Computed values

RbGaPH in P3m1, (11-20) surface, 5.9 Å film; HISS; electron affinity: 1.9 eV
HgGaSbTe in R3m, (11-20) surface plane, 6.6 Å thick film; GGA-PBEsol; electron affinity: 4.6 eV
Cs3Cl2Br in P-3m1, (11-20) surface plane, 9.9 Å thick film; LAK; electron affinity: 1.2 eV
Sr2GeAsSb in P-1, (1 0 0) surface plane, 13.5 Å thick film; HSE06; electron affinity: 2.9 eV
NaHgPS4 in I-4, (1 0 0) surface plane, 12.7 Å thick film; HSE06 (remark: doubtful: the cells may differ in a second way, such as a distortion that only some of them made, so their differences needn't come from the stated change); electron affinity: 2.9 eV
Ga2Ti2O7 in P21/c, (010) surface, 4.9 Å film; HSEsol; electron affinity: 3.6 eV
LaSbP2 in Cm, (0 1 0) surface plane, 7.9 Å thick film; HSE06; electron affinity: 4.3 eV
InGaAs2, film with its surfaces parallel to the (110) planes, approximately 8 Å thick, with P on the outermost As sites; HSE06; electron affinity: 3.8 eV
Sn2Ge3Se4Te in Cm, (0 1 0) surface plane, 8.2 Å thick film; r²SCAN; electron affinity: 3.9 eV
SnHgSe2 in R3m, sheet, 1 layer; HISS (remark: doubtful); electron affinity: 4.3 eV
Bi3SbS6, film with its surfaces parallel to the (110) planes, slab thickness of about 8 Å, indexed in the ordered cell, S atoms nearest the surface replaced with O; HSE06; electron affinity: 3.6 eV
CaMnCl6, neutral missing calcium atom in a sheet, 32-site supercell; r²SCAN (remark: doubtful: the cell isn't fully relaxed); electron affinity: 7.1 eV